First-principles data

## monoclinic Sc6BC (P2/m)
r2SCAN meta-GGA results
shortest distance from B to its first shell of neighbours: 2.395 Å
longest distance from B to its first shell of neighbours: 2.396 Å